Zn2Zr3O8 (P4332) / HSE / computed E_gap: 5.05 eV